Computed values

| Formula | Symmetry | Case | Functional | Result |
|---|---|---|---|---|
| PtCa2H2 | P-3m1 | - | hybrid DFT (HSE06) | calculated VBM–CBM gap 0.89 eV |
| Mg5Te4Se | P3m1 | - | AMSET (on r2SCAN's bands) | photodiode electron mobility μn 77.7 cm²/(V s); μh (photodiode) 27.5 cm²/(V s) |
| TaZn3 | Pm-3m | spin-orbit: if heavy | the Boltzmann equation for a metal (r2SCAN, scaled by Ziman's formula, with PBEsol's spin-orbit correction) | electrical resistivity due to phonon scattering at 77 K in the Ziman approximation, using r2SCAN with any correction for spin-orbit interaction 1.95 μΩ-cm |
| InCs2Sb2 | Pnma | - | r2SCAN+rVV10 | total magnetic moment per atom 0.00 Bohr magnetons per atom |
| Zr3Ba4O10 | I4/mmm | - | DFT (r2SCAN) | clamped-ion permittivity ε∞ computed with the r2SCAN functional 4.32 |
| Mg4VO5 | P63/mmc | (0001) surface | r2SCAN+U | ionization potential 5.19 eV |
| Mg3HgTe4 | P-43m | (331) surface | DFT (r2SCAN) | surface energy 0.40 J m⁻² |
| CuLiF4 | P21/c | - | DFT (r2SCAN) | density ρ 3.96 g/cm³; decomposition energy (negative if stable) -7 meV per atom; E_coh 3.69 eV per atom |